## GaAlN$_2$ (P3m1)
evGW0 from r2SCAN results
least direct gap by evGW0: 4.87 eV

## Ag$_6$SiO$_4$(SO$_4$) (I4$_1$/amd), $\mathrm{V_{Ag}}^{0}$
DFT-r2SCAN results
change of the net moment by a vacancy: 0.00 μB